| formula | symmetry | case | expt. | functional | remark | formation energy [eV atom⁻¹] |
|---|---|---|---|---|---|---|
| TaCu | Pm3̄m | - | - | hybrid DFT (HSE06) | - | 0.23 |
| MgCdPb₂O₄ | Pmm2 | - | - | SevenNet-0+D3(BJ) (machine-learned potential) | doubtful: it relaxed to a cell whose proportions differ from the given one's by over 8% | -1.34 |
| La3GeS2 | C2/m | C2/m order | - | DFT (r2SCAN) | - | -2.01 |
| MoFeGa | I4mm | - | - | RPA@PBEsol | doubtful: it includes the strain energy of another functional's geometry | -0.05 |
| Sc₃CoAg₂ | P4/mmm | - | - | PET-OMat-S (machine-learned potential) | - | -0.31 |
| ScTiPbN | P-3m1 | P-3m1 order with 17% unlike pairs | - | MACE-MPA-0 (machine-learned potential) | - | -1.08 |
| ZrTe3Se | Ama2 | - | - | DFT (r2SCAN) | - | -0.72 |
| Nb₂Fe₃Al | P4/mmm | - | - | WC | - | -0.24 |
| CuAl₄Sb₄Te | Cm | - | - | DFT (PBEsol) | - | -0.07 |
| Y4CoNi3Ga8 | Cm | - | - | hybrid DFT (HSE06) | - | -0.65 |
| SrRu₂S₆ | P3̄1m | - | - | vdW-DF-cx | - | -0.80 |
| GdCuO₂ | R3̄m | - | - | SevenNet-l3i5 (machine-learned potential) | - | -2.34 |
| ScSbS2 | C2/c | - | - | DFT (r2SCAN) | - | -1.35 |
| In₃Ga₄P₆As | R3m | - | - | vdW-DF3-opt1 | doubtful: it includes the strain energy of another functional's geometry | -0.27 |
| BiAgSeTe | R3̄m | - | - | BLYP | doubtful: it includes the strain energy of another functional's geometry | -0.10 |
| Hf₃Zr₂N₄ | C2/m | - | - | DFT (PBEsol) | - | -1.80 |
| ZnHgSSe | P2/m | - | - | MS0 | - | -0.13 |
| UPtCu₄ | F4̄3m | - | - | DFT (r2SCAN) | - | -0.16 |
| Y₂WMoSi₂C | Cm | - | - | SevenNet-0 (machine-learned potential) | - | -0.61 |
| NbIr₂ | Fd3̄m | - | - | rSCAN | doubtful: it includes the strain energy of another functional's geometry | -0.25 |
| Nb₃SnGe₅ | C2 | - | - | DFT (r2SCAN) | - | -0.26 |
| RbLiAuBr₄ | Pmmm | - | - | DFT (r2SCAN) | - | -1.17 |
| ZrI₂ (zirconium diiodide) | R3m | - | ZrI2 (phase not stated): formation enthalpy = -259 kJ/mol (298 K) | rev-vdW-DF2 | - | -1.21 |
| NiRhAl2 | Imm2 | - | - | DFT (r2SCAN) | - | -0.66 |